Compound & Space group & Case & Functional & Remark & Result \\
\hline
monoclinic Ag1 Cu1 S6 Sc2 Sn2 & Cm, no. 8 & +2% uniaxial strain along [100] & PBEsol & without LO-TO splitting & highest phonon wavenumber at q = 0 (without LO–TO splitting) 360 cm⁻¹ \\
Pb3SnTe4 & C2/m & - & HSE06 & - & theoretical VBM–CBM gap 0.87 eV \\